DFT results

formula	space group	case	method	remark	result
Fe2Ti3O8	P4_32_12	-	r2SCAN+U	-	energy of formation -2.73 eV/atom
NaZn3GaS5	P2_12_12_1	-	r2SCAN+rVV10	-	density 3.80 g/cm³; energy above competing phases 41 meV/atom; cohesive energy 3.45 eV/atom
CuGa2O2(PO4)	C2/c	-	HSE	-	volume 19.1 Å³/atom
Ta13W6Tl	P4/nmm	-	GGA-PBEsol	-	net moment 0.00 μB/atom
Ba4Zn3Al4Si16	P-43n	(211) surface plane	r²SCAN	perhaps lowered by a distortion	surface energy 0.86 J/m2
KCr22S36	P-1	-	r2SCAN+U	the magnetic order is undecided	net moment 1.03 μB/atom
Na2Sr5Ca4Sn3O4	Cmmm	(110) surface plane	r2SCAN+rVV10	-	surface energy 0.84 J/m2
Ce11BiO24	P-3m1	-	r²SCAN	-	volume 13.4 Å³/atom
Zn(OH)F	Pnma	(100) surface plane	r²SCAN	-	surface energy 0.54 J/m2
AgTa7S14	P6_3/m	-	r²SCAN	-	largest atomic moment 0.28 μB; magnetisation 0.00 T; size of the spin polarisation at Fermi level 0.00 %; lead of parallel spins over the best other order -8 meV per magnetic atom
Ni5Cu6Ga	P6_3	(0001) surface plane	r²SCAN	on the Ni2Ga side of (0001), nearest to Ni	barrier to splitting gaseous H2 in r2SCAN 0.1 eV
Sm3Cu3Sb4	I-43d	-	r2SCAN+rVV10	-	shear modulus 58 GPa; Young's modulus 142 GPa
NaRu5Zn2Al2As	P4/nmm	-	r²SCAN	-	density 7.93 g/cm³; energy above competing phases 136 meV/atom; cohesive energy 4.44 eV/atom; states at Fermi level 0.73 per eV per atom
LuScMg4Rh4	Amm2	-	r²SCAN	-	volume 17.8 Å³/atom
Cs3BiO	Cm	-	r2SCAN+rVV10	-	density 5.21 g/cm³; energy above competing phases 10 meV/atom; cohesive energy 2.54 eV/atom
La3Te3S	R3c	(02-21) surface	r²SCAN	-	adsorption energy of whole NH3 in r2SCAN -0.94 eV